DFT results

| Crystal | Symmetry | Case | Theory | Lowest optical-branch frequency at the BZ center (negative for an imaginary mode) [cm-1] |
|---|---|---|---|---|
| BeGaAlSe₄ (beryllium gallium aluminum selenide) | I4̄, tetragonal | ε_biax = +1.6% in the (001) plane, all other strains zero | r2SCAN | 96.88 |